{"compound": "La8AsP3S4", "space_group": "R-3m", "method": "r²SCAN+rVV10", "formation energy [eV per atom]": -2.19}